First-principles data

HgCd2S2Se [P3m1, no. 156] by PBE+D3(BJ) => lowest optical phonon frequency at Γ (imaginary shown as negative) 16.26 1/cm
In6TeSe2S3 [Cm, no. 8], uniaxial strain ∥ [100]: -3.6% by PBE+D3(BJ) => directionally averaged hole effective mass (harmonic mean) 0.206 m_0, strain-induced change in total energy 6.469 meV/atom, tension-positive uniaxial stress -1.975 GPa
ScInN2 [R-3m], -2% biaxial strain in the (0001) plane by MACE-MPA-0 (machine-learned potential) => lowest optical phonon frequency at Γ (imaginary shown as negative) 110.7 1/cm
dicesium trisulfide [Cmc2_1, no. 36] by DFT-PBEsol (remark: without LO-TO splitting) => maximum zone-center phonon frequency (no LO-TO splitting) 460 1/cm
In2Au [Fm-3m, no. 225] by DFT-PBEsol => lowest optical phonon frequency at Γ (imaginary shown as negative) 118.2 1/cm
Ni3Ta2Ge [P6_3/mmc, no. 194] by DFT-PBE => volume 13.4 Å^3/atom
FeCuSeTe [Pmm2, no. 25] by LDA (VWN) => highest spin magnetic moment among all atomic sites 2.776 μ_B
Hf2ScKO6 [Amm2, no. 38] by r²SCAN+rVV10 => directionally averaged hole effective mass (harmonic mean) 1.801 m_0